Computed values

Compound, Symmetry, Functional, Remark, Result
NbCoB, P-62m, DFT-PBE, -, formation energy -0.54 eV per atom
Pb2SnTiO6, Fm-3m, DFT-PBE, doubtful, harmonic average of the effective mass of holes over crystal directions 1.530 m_e
BiGa2AlN4, Pm, PET-OMAD-S+D3(BJ) (machine-learned potential), -, bulk modulus B 153 GPa
Zr4HfO10, Immm, LAK, -, calculated energy band gap 4.04 eV